DFT results

Formula & Space group & Method & Remark & Formation energy [eV/atom] \\
\hline
Rb$_{2}$SnSeTe & P2$_{1}$/m, No. 11 & BLYP & doubtful: it includes the strain energy of another functional's geometry & -0.98 \\